FeBrCl (Cmc2<sub>1</sub>) | r2SCAN+U+rVV10 | formation energy from the elements: -1.02 eV atom⁻¹
Ho2Al3Si2 (C2/m), (311) surface | DFT-r2SCAN | WF: 3.68 eV
Ba<sub>3</sub>BiN (P6<sub>3</sub>/mmc) | DFT-r2SCAN | phonon thermal conductivity κ<sub>ph</sub> in the direction where it is highest, from the Boltzmann equation with r2SCAN at 300 K: 2.36 W/m-K
U2NiGe2 (C2/m), (001) surface | DFT-r2SCAN | γ<sub>surf</sub>: 1.10 J/m²
Nb<sub>6</sub>AlSb (Pm-3), (201) facet | DFT-r2SCAN | γ<sub>surf</sub>: 2.07 J/m²
Sm<sub>2</sub>Mo<sub>2</sub>C<sub>3</sub> (C2/m), (001) facet | DFT-r2SCAN | WF: 2.55 eV
Ag<sub>2</sub>BeSiTe<sub>4</sub> (I-42m) | DFT-r2SCAN | crystal density: 5.61 g/cc | decomposition energy (negative if stable): 61 meV per atom | atomization energy per atom: 3.05 eV atom⁻¹
Y3Hf2N4 (C2/m) | the Boltzmann equation for a metal (r2SCAN, scaled by Ziman's formula, with PBEsol's spin-orbit correction) | electrical resistivity due to phonon scattering at 77 K in the Ziman approximation, using r2SCAN with any correction for spin-orbit interaction: 5.87 μΩ-cm
Zr2Pd2Au (Cmcm), (110) surface | DFT-r2SCAN | γ<sub>surf</sub>: 1.69 J/m²
Ti<sub>2</sub>ZnN (Cmcm) | DFT-r2SCAN | formation energy from the elements: -1.18 eV atom⁻¹
Sc<sub>2</sub>Ti<sub>2</sub>O<sub>7</sub> (C2/m) | DFT-HSE06 | calculated minimum direct band gap: 5.67 eV | crystal density: 3.45 g/cc | decomposition energy (negative if stable): 0 meV per atom
NiBe<sub>2</sub> (Fddd) | DFT-PBEsol | resistivity of a square wire of width 8 nm at 300 K: 17.6 μΩ-cm